Simulation summary

| compound | symmetry | case | experiment | functional | remark | E_surf [J/m²] |
|---|---|---|---|---|---|---|
| VCo2NiSi2 | P21/m | (010) surface, 5.3 Å film | - | DFT-PBEsol | - | 2.73 |
| orthorhombic Mo₂Ta₂W(010) slab | No. 69 | thickness t = 6.9 Å | - | PET-OMAD-S (machine-learned potential) | - | 2.94 |
| hcp copper(101̄1) slab | No. 194 | thickness t = 3.9 Å | Cu (fcc, Fm-3m): mean surface energy 1.7 J/m² | MEAM (force field) | - | 1.26 |
| monoclinic C₅SiTa₆(100) slab | No. 12 | thickness t = 14.6 Å | - | PET-OMAD-S (machine-learned potential) | - | 3.53 |
| löllingite (iron diarsenide) | - | (100) surface plane, thickness t = 7.9 Å | - | SevenNet-l3i5 (machine-learned potential) | - | 1.61 |
| cubic Mg₃Ru₂(001) slab | No. 213 | thickness t = 6.9 Å | - | PET-MAD-S 1.6 (machine-learned potential) | - | 1.56 |
| BPS4 | I-4 | (100) surface, 5.3 Å film | - | PW91 | doubtful: it includes the strain energy of another functional's geometry | 0.35 |
| monoclinic ordered Ta₀.₅Nb₀.₅Al₃(010) slab | No. 12 | thickness t = 3.9 Å | - | optB88-vdW | doubtful: it includes the strain energy of another functional's geometry | 2.03 |
| rhombohedral CGe₃(112̄0) slab | No. 160 | thickness t = 5.5 Å | - | DFT-PBEsol | doubtful: it includes the strain energy of another functional's geometry | 0.82 |
| rhombohedral elemental antimony(112̄0) slab | - | thickness t = 17.5 Å | - | PET-MAD-S 1.6 (machine-learned potential) | - | 0.56 |
| TiTa3NbC5 | Imm2 | (010) surface, 6.7 Å film | - | DFT (LDA) | doubtful: it includes the strain energy of another functional's geometry | 2.10 |
| rhombohedral tetraaluminium tricarbide(112̄0) slab | - | thickness t = 6.7 Å | - | BLYP | doubtful: it includes the strain energy of another functional's geometry | 1.59 |
| trigonal Cd₂S₃Zn(112̄0) slab | No. 156 | thickness t = 6.1 Å | - | MACE-MPA-0 (machine-learned potential) | - | 0.36 |
| Cu2MnSn | Cmcm | (001) surface, 8.6 Å film | - | DFT-PBEsol | - | 1.18 |
| Ge4Si3C | Cm | (010) surface, 3.8 Å film | - | DFT-PBEsol | - | 0.74 |
| NiAs-type BiRh(101̄0) slab | No. 194 | thickness t = 14.5 Å | - | DFT-PBE | - | 0.75 |
| trigonal SSeTeZn₃(112̄0) slab | No. 156 | thickness t = 4.1 Å | - | PET-OMat-S (machine-learned potential) | - | 0.17 |
| L11 CoPt(101̄0) slab | - | thickness t = 5.5 Å | - | DFT-PBE | - | 1.89 |
| Ti4CN3 | P4/mmm | (110) surface, 10.7 Å film | - | PET-OMat-S (machine-learned potential) | - | 1.19 |
| KBiS2 | R-3m | (11-20) surface, 8.3 Å film | - | PET-OMAD-S (machine-learned potential) | - | 0.36 |
| cinnabar-type mercury(II) selenide(101̄0) slab | - | thickness t = 9.8 Å | - | DFT-PBEsol | - | 0.35 |
| monoclinic CaCdF₄(100) slab | No. 12 | thickness t = 12.5 Å | - | PBEsol+D3 | doubtful: it includes the strain energy of another functional's geometry | 0.69 |
| trigonal N₃NbZr₂(101̄0) slab | No. 164 | thickness t = 11.0 Å | - | DFT-PBEsol | - | 2.66 |
| rock-salt zirconium(III) nitride(110) slab | No. 225 | thickness t = 9.7 Å | - | DFT-PBEsol | doubtful: it includes the strain energy of another functional's geometry | 2.80 |